Computed values

Compound  Functional  Remark  Shortest Si–Ti bond length between adsorbate and surface [Å]  Shortest Si_ads–Si_surf distance [Å]  r(Cl–Si) within the adsorbate [Å]  r(Si–Br) within the adsorbate [Å]
SiBrCl adsorbed on C54-TiSi₂(111) with Si termination  rev-vdW-DF2  some starts fell apart, so it may be short-lived  2.48  2.55  2.10  2.28